amorphous-like RuO2 layer on Ru(0001) with 3.8 surface OH per nm² (modelling Ru's native oxide), reaction hexyne → C6H10* (in which the surface's O-H bond parts; hexyne = 3-hexyne), 1.57 nm² of surface per supercell by r²SCAN+rVV10 (remark: one patch of a glass that a learned potential made; the saddle covers only part of the step) => Bader charge of the reacting H atom at the transition state 0.59 e
a-HfO2 slab with 6.7 surface OH per nm², reaction C7H18NO3Si* + H* → C7H19NO3Si at a full inhibitor layer of (3-aminopropyl)triethoxysilane (bound by APTES + H* → SiC7H18NO2* + C2H6O; 1.7 per nm²), 1.19 nm² of surface per supercell by r²SCAN+rVV10 (remark: one patch of a glass that a learned potential made; the reference surface relaxed to a lower form) => Bader charge of the reacting H atom at the transition state 0.63 e, Bader charge of the reacting N atom at the transition state -1.11 e